DFT results

Cd4 Mg1 Se3 Te2 (P1, #1) / PBEsol / volume: 30.1 Å³ per atom